Task: estimate the r2SCAN+rVV10 result for In2Mg3Se6 (R3, No. 146).
Answer: enthalpy of formation -1.1 eV/atom

Task: estimate the DFT-r2SCAN result for tungsten aluminum boride MAB phase.
Answer: enthalpy of formation -0.3 eV/atom

Q: What does r2SCAN+rVV10 give for PtNa2Te2 (Cmc2_1, No. 36)?
A: The enthalpy of formation is -0.8 eV/atom.

Task: estimate the DFT-r2SCAN result for NiZnSi2O6 (C2/c, No. 15).
Answer: enthalpy of formation -2.4 eV/atom

Q: What does DFT-r2SCAN give for AlMnFe2 (I4/mmm, No. 139)?
A: The enthalpy of formation is -0.1 eV/atom.

Q: What does DFT-r2SCAN give for ZnAg2GeS4 (Pc, No. 7)?
A: The enthalpy of formation is -0.5 eV/atom.
As measured, ZnAg2GeS4 (phase not stated) has a formation enthalpy of -448.9 kJ/mol (298.15 K, from equilibrium with GeS, Ge and ZnS, extrapolated from about 500 K, EMF of galvanic cells).

Q: What does DFT-r2SCAN give for W5Ta (Cmmm, No. 65)?
A: The enthalpy of formation is -0.1 eV/atom.

Task: estimate the DFT-HSE06 result for GaK3O3 (C2/m, No. 12).
Answer: enthalpy of formation -1.6 eV/atom